* wurtzite AlN (P6_3mc), pair made of substitutional Sc on the Al site and H at an interstitial site, spin magnetic moments of 1 and 0 μB in charge states 0 and -1, respectively: hybrid DFT (HSE06) (remark: one charge is never the lowest (negative U)) transition level above valence band (0/-1) 2.06 eV, transition level below conduction band (0/-1) 3.53 eV
* ordered GeSe0.75S0.25 (P-1), substitutional Ti on the Ge site, chemically ordered alloy, 2i lattice site, coordination shell of 1 S and 2 Se with mean radius 2.53 Å: hybrid DFT (HSE06) (remark: less sure for a partly filled d or f shell; a charge may not be stable; this method missed its lab check) transition level above valence band (0/-2) 1.40 eV, transition level below conduction band (0/-2) 0.07 eV
* ordered PbZr0.5Ti0.5O3 (R3m), substitutional Ni on the Ti site: r2SCAN with HSE06 band edges (remark: less sure for a partly filled d or f shell; a charge may not be stable; the carriers may be the host's own; the host's gap is unsure; this method missed its lab check) transition level above valence band (-2/-4) 3.61 eV, transition level below conduction band (-2/-4) 0.27 eV
* Sb interstitial in a-SiBCN with 8% H, energetically preferred site of each cell, arithmetic mean over cells: r2SCAN+rVV10 on r2SCAN geometries (remark: not checked against measurements; the glass is a bond-switching model; the guest binds to a flaw of the glass in some cells; charge or spin leaves the guest in some cells) transition level above valence band (+3/+1) 0.47 eV
* argutite (GeO2), P at an interstitial site: DD-RSH-CAM + a hydrogenic model with r2SCAN's band mass (remark: a lower state may be missing; the host's gap may be too wide; this method missed its lab check) transition level above valence band (+3/+2) 4.99 eV, transition level below conduction band (+3/+2) 0.20 eV, transition level above valence band (+2/+1) 5.11 eV, transition level below conduction band (+2/+1) 0.09 eV, transition level above valence band (+1/0) 5.17 eV, transition level below conduction band (+1/0) 0.02 eV
* zinc-blende GaSb, substitutional Se on the Sb site: HSE06 + a hydrogenic model with r2SCAN's band mass (remark: an unsure finite-size correction; not converged with the cell's size; spin-orbit coupling matters here, and is left out; this method missed its lab check) transition level above valence band (+1/0) 0.88 eV, transition level below conduction band (+1/0) 0.00 eV; vs lab value: GaSb (phase not stated): defect level below the conduction band 0.07 eV (for Se, 77 K, donor, electrical measurements)
* β-Ga2O3 (C2/m), Ca on Ga's site next to Cl on O's site, in its lowest form at each charge: HSEsol (remark: its two charges lie on unlike sites or axes; not checked against measurements) transition level above valence band (+2/+1) 0.37 eV, pressure coefficient of the transition level's height above the valence band (+2/+1) 21 meV/GPa, pressure coefficient of the transition level's depth below the conduction band (+2/+1) 24 meV/GPa
* Si-I, pair made of Al at a substitutional site and Pt at a substitutional site, spin magnetic moments of 0 and 1 μB in charge states +1 and 0, respectively: HISS (remark: this method missed its lab check) transition level above valence band (+1/0) 0.42 eV, transition level below conduction band (+1/0) 1.00 eV
* 4H-SiC, pair made of substitutional P on the Si site and a vacancy on the Si sublattice, ground-state structure at each charge state q: DFT (r2SCAN) (remark: not checked against measurements) transition level above valence band (-1/-2) 2.00 eV, pressure coefficient of the transition level's height above the valence band (-1/-2) 6 meV/GPa, pressure coefficient of the transition level's depth below the conduction band (-1/-2) -4 meV/GPa
* rhombohedral LaAlO3 (R-3c), P at an interstitial site: DD-RSH-CAM (remark: a lower state may be missing; r2SCAN misplaces the host's 4f levels; the host's gap may be too wide; this method missed its lab check) transition level above valence band (+3/+1) 3.93 eV, transition level below conduction band (+3/+1) 2.48 eV, transition level above valence band (+1/-1) 4.45 eV, transition level below conduction band (+1/-1) 1.97 eV
* ordered In0.25Al0.75As (P-43m), substitutional Ca on the Al site, alloy with ordered site occupancies: hybrid DFT (HSE06) (remark: not converged with the cell's size; not checked against measurements) transition level above valence band (0/-1) 0.22 eV, transition level below conduction band (0/-1) 1.93 eV
* S adatom on a freestanding InSe monolayer: dielectric-dependent range-separated hybrid r2SCAN (remark: the same atoms are lower as another defect; such values missed their lab check) transition level above valence band (0/-1) 3.19 eV, transition level below conduction band (0/-1) -0.01 eV, transition level relative to the vacuum level (0/-1) -3.75 eV
* CuAu-ordered Ga0.5Al0.5As (P-4m2), substitutional Re on the Ga site, alloy with ordered site occupancies: hybrid DFT (HSE06) (remark: spin-orbit coupling matters here, and is left out; less sure for a partly filled d or f shell; a charge may not be stable) transition level above valence band (+2/+1) 0.04 eV, transition level below conduction band (+2/+1) 1.81 eV, transition level above valence band (0/-1) 1.76 eV, transition level below conduction band (0/-1) 0.09 eV
* ordered Sc0.125Al0.875N (Cm), substitutional Mn on the Sc site, alloy with ordered site occupancies: hybrid DFT (HSE06) (remark: less sure for a partly filled d or f shell; the host's gap may be too narrow; this method missed its lab check) transition level above valence band (+2/+1) 1.05 eV, transition level below conduction band (+2/+1) 4.29 eV, transition level above valence band (+1/0) 1.64 eV, transition level below conduction band (+1/0) 3.71 eV, transition level above valence band (0/-1) 2.49 eV, transition level below conduction band (0/-1) 2.85 eV
* additional Ag atom in F-doped silica glass (SiOF) with 7% F, energetically preferred site of each cell, arithmetic mean over cells: DD-PBE0 on r2SCAN geometries (remark: not checked against measurements; the glass is a bond-switching model) transition level above valence band (+1/0) 7.20 eV, transition level above valence band (0/-1) 8.71 eV
* rutile MgF2 (P4_2/mnm), substitutional Au on the Mg site: r2SCAN with HSE06 band edges (remark: spin-orbit coupling matters here, and is left out; less sure for a partly filled d or f shell; the host's gap may be too narrow; this method missed its lab check) transition level above valence band (+1/0) 3.13 eV, transition level below conduction band (+1/0) 6.33 eV, transition level above valence band (0/-1) 5.44 eV, transition level below conduction band (0/-1) 4.03 eV